Calculated properties

NbS4 [C2/c], (11-1) surface, ending in 3 S over S | r2SCAN+rVV10 | change in distance of the outermost S atoms from the slab midplane on relaxation 0.00 Å
potassium hexafluoroarsenate (KAsF₆) [R3̄], (145̄0) surface, F termination above F, F and KAs, from the bulk band edges | DFT-r2SCAN | VBM depth below vacuum 10.24 eV
(100)-oriented Mg₃Fe₂O₇ surface [Cmc2₁], O termination above Mg | r2SCAN+U | on-site magnetic moment μ of the outermost Fe atoms 3.27 μ_B
Sr2YRh4Sn3 [P-4m2], (101) surface, ending in Sr over RhSn and, on the other side, ending in Sr over YRh | DFT-r2SCAN | surface energy averaged over both terminations 1.09 J/m2 | average of the principal surface stresses (mean of both faces, tension positive) 1.2 N/m
DyBi₂O₄I [P4/mmm], Mg_Dy | DFT-HSE06 (remark: 4f levels left out) | E(0/-) - E_VBM 0.01 eV | E_CBM - E(0/-) 2.15 eV
La₂₁Mn₈C₁₂Bi₇ [Fm3̄m], V_Bi⁰, site 4b at 0.5 0.5 0.5, Bi-rich | DFT-r2SCAN | formation energy 3.17 eV
Fe₂Ga₂S₅ [P6₃/mmc] | r2SCAN+rVV10 | net magnetization 0.00 Bohr magnetons per atom
orthorhombic yttrium trifluoride, Hf_Y | r2SCAN with HSE06 band edges | emission FWHM at 300 K for hole capture in charge state 0 0.80 eV